LDA run on Sr2Mg2SiGe (space group No. 99) finished: V/N = 24 Å^3/atom
MACE-MPA-0 (machine-learned potential) run on Mo2RuRh3Si2 (space group No. 107), uniaxially strained by -1.6% along [110] finished: strain energy per atom = 4.163 meV atom⁻¹, uniaxial normal stress (compression negative) = -6.228 GPa